Simulation summary

In the lab, Mo2C (phase not stated) shows a formation enthalpy of -0.159 eV/atom (298 K, combustion calorimetry). Within N12, Mo₂C (dimolybdenum carbide) [Pnnm] (remark: doubtful: it includes the strain energy of another functional's geometry) is found to have a formation energy of -0.25 eV/atom.
Within DFT-r2SCAN, Pt_Ni in CuAl2-type Ta₂Ni (substitution level 1/8) is found to have a density of states within about 0.4 eV of the Fermi level of 0.827 states/eV per atom.
Within DFT-PBEsol, the (001) face of Sc₂As [P4/nmm] (22.3 Å thick layer) is found to have a density of states within about 0.2 eV of the Fermi level of 0.879 states/eV per atom.
As_Ge (next to 3 Ge and 1 Si) in ordered Si₀.₅Ge₀.₅ [Cmc2₁] (substitution level 1/18) was studied in PET-MAD-S 1.6 (machine-learned potential), where its substitution energy equals 0.04 eV.
Within N12, an atomically thin sheet of ScHCl [R3̄m] (1 monolayer) is found to have a density of states within about 0.2 eV of the Fermi level of 0.223 states/eV per atom.
Within DFT-PBEsol, Y₄ScP₅ [I4/m] is found to have a density of states within about 0.4 eV of the Fermi level of 0.128 states/eV per atom.
The (112̄0) face of Cd₂ZnS₂Te [P3m1] (4.1 Å thick layer) was studied in r2SCAN+D3(BJ), where its electron affinity equals 3.40 eV.
Within DFT-HSE06, Va_Sc⁰ in Sc₃Pd₂Zn₃ [P6̄2m] (periodic cell with 24 atoms) is found to have a density of states within about 0.4 eV of the Fermi level of 0.486 states/eV per atom.
Within DFT-r2SCAN, a neutral Co-on-Nb antisite in Nb3Co [Pm-3n] (32-atom cell) is found to have a mean outward shift of the defect site's first shell of neighbours of -0.039 Å and a largest shift of a host atom of 0.113 Å.
In3GaAl2As6 [Pm] was studied in DFT-PBEsol, where its calculated widest gap near the Fermi level equals 0.321 eV and its calculated gap between filled and empty levels equals 0.321 eV.
Within DFT-PBEsol, Y_Ni⁰ in YNiP [P6₃/mmc] (36 atoms per supercell, pure elements as reference) is found to have a formation energy of 3.49 eV.
Within r2SCAN+D4, Va_P⁰ (site 5 of 7) in Ga₆Al₂NP₇ [Pm] (periodic cell with 32 atoms) is found to have a calculated gap between filled and empty levels of 0.000 eV.
Sb_Ge (site 1 of 3) in a sheet of ordered GeS₀.₂₅Se₀.₇₅ (substitution level 1/16) was studied in DFT-HSE06 (remark: doubtful: the k-mesh, or the interpolation on it, may be too coarse), where its calculated widest gap near the Fermi level equals 0.668 eV, its net spin moment of the cell equals 1 μB and its largest spin moment on one atom equals 0.347 μB.
Within GAM, the (001) face of FePd₅Cu₆ [Immm] (11.5 Å thick layer) is found to have a density of states within about 0.2 eV of the Fermi level of 0.596 states/eV per atom, a spin polarisation near the Fermi level of -50.69 % and a largest spin moment on one atom of 3.286 μB.
Within HISS+SOC, the (010) face of CdZn₄S₃Te₂ [Imm2] (6.1 Å thick layer) (remark: doubtful: it includes the strain energy of another functional's geometry) is found to have a surface energy of 0.40 J/m2.
The (010) face of YTaN₂ [Pnma] (8.0 Å thick layer) was studied in r2SCAN+SOC, where its work function equals 3.51 eV.